First-principles data

compound, space group, functional, result, expt.
Ba2HfIrO6, R-3m, DFT-r2SCAN, crystal density 8.64 g/cm³; ΔE vs. competing phases 0 meV per atom; atomization energy per atom 6.22 eV per atom; total density of states (TDOS) at EF 0.22 per eV per atom, -
FePtSi2, Pmc21, DFT-PBEsol, crystal density 9.85 g/cm³; total density of states (TDOS) at EF 0.24 per eV per atom, -
AgAsCo, Pm, r2SCAN+rVV10, crystal density 9.17 g/cm³; ΔE vs. competing phases 60 meV per atom; atomization energy per atom 3.83 eV per atom; total density of states (TDOS) at EF 0.34 per eV per atom, -
Al9P, Pmm2, DFT-r2SCAN, crystal density 2.69 g/cm³; ΔE vs. competing phases 31 meV per atom; atomization energy per atom 3.69 eV per atom; total density of states (TDOS) at EF 0.30 per eV per atom, -
N2W, P63/mmc, DFT-r2SCAN, crystal density 9.79 g/cm³; atomization energy per atom 5.56 eV per atom; total density of states (TDOS) at EF 0.226 per eV per atom, "N2W (hexagonal): density = 7700 kg/m³, or 7.7 g/cm³"
BInSe5Sn, P-1, r2SCAN+rVV10, crystal density 5.63 g/cm³; ΔE vs. competing phases 54 meV per atom; atomization energy per atom 3.62 eV per atom; total density of states (TDOS) at EF 0.13 per eV per atom, -
AgP3Ru2, Pm, r2SCAN+rVV10, crystal density 7.54 g/cm³; ΔE vs. competing phases 69 meV per atom; atomization energy per atom 5.03 eV per atom; total density of states (TDOS) at EF 0.19 per eV per atom, -
AlCuMn2, P4/mmm, DFT-r2SCAN, crystal density 6.07 g/cm³; ΔE vs. competing phases 87 meV per atom; atomization energy per atom 3.62 eV per atom; total density of states (TDOS) at EF 0.56 per eV per atom, -